{"formula": "In2Rh", "sg": "#225", "xc": "DFT-LDA", "N(E) within ~0.2 eV of EF [states/eV per atom]": 0.525, "mean carrier speed at the Fermi energy [10⁵ m/s]": 8.287}
{"formula": "Mn2TiSe6", "sg": "#164", "case": "at 3 GPa", "xc": "r2SCAN+rVV10", "N(E) within ~0.2 eV of EF [states/eV per atom]": 0.313, "spin polarization P close to the Fermi level [%]": 63.06, "maximum spin magnetic moment on a single atom [μB]": 3.334}
{"formula": "Ni3Co4Pt", "sg": "#156", "xc": "vdW-DF", "N(E) within ~0.2 eV of EF [states/eV per atom]": 1.235, "spin polarization P close to the Fermi level [%]": -72.36, "maximum spin magnetic moment on a single atom [μB]": 1.661}
{"formula": "BaPbAsCl", "sg": "Pmm2", "xc": "rVV10", "N(E) within ~0.2 eV of EF [states/eV per atom]": 0.368}
{"formula": "Al7Ni", "sg": "#139", "xc": "hybrid DFT (HSE06)", "remark": "doubtful", "N(E) within ~0.2 eV of EF [states/eV per atom]": 0.269}
{"formula": "Pt3Ag2IrMo2", "sg": "#25", "case": "-3% uniaxial strain along [001]", "xc": "hybrid DFT (HSE06)", "N(E) within ~0.2 eV of EF [states/eV per atom]": 0.655, "E_strained − E_unstrained [meV/atom]": 11.22, "uniaxial stress (tension positive) [GPa]": -8.135}
{"formula": "Sc2O", "sg": "#186", "xc": "MS-B86bl", "N(E) within ~0.2 eV of EF [states/eV per atom]": 0.928}
{"formula": "NiPd2Si4", "sg": "#12", "case": "+1.6% uniaxial strain along [100], other dimensions held", "xc": "DFT-LDA", "N(E) within ~0.2 eV of EF [states/eV per atom]": 0.345}
{"formula": "WS2", "sg": "R-3m", "xc": "rev-vdW-DF2", "N(E) within ~0.2 eV of EF [states/eV per atom]": 0.388, "mean carrier speed at the Fermi energy [10⁵ m/s]": 4.522}
{"formula": "ordered Hf0.5Zr0.5Rh2", "sg": "#216", "xc": "DFT (PBEsol)", "N(E) within ~0.2 eV of EF [states/eV per atom]": 1.011}
{"formula": "Sc4RuNi2Zn", "sg": "R-3m", "xc": "WC", "N(E) within ~0.2 eV of EF [states/eV per atom]": 0.609}
{"formula": "RhFeCrGe", "sg": "#216", "xc": "WC", "N(E) within ~0.2 eV of EF [states/eV per atom]": 1.010, "mean carrier speed at the Fermi energy [10⁵ m/s]": 1.465, "spin polarization P close to the Fermi level [%]": 97.44, "maximum spin magnetic moment on a single atom [μB]": 2.097}